{"compound": "rhombohedral HgAsP (11-20)", "space_group": "R3m, No. 160", "system": "5.2 Å film", "method": "HISS+SOC", "CBM depth below vacuum [eV]": 3.83}
{"compound": "orthorhombic Y6Ru5Ag intermetallic", "space_group": "Immm, No. 71", "method": "TASK", "density of states within about 0.4 eV of the Fermi energy [states/eV per atom]": 0.524}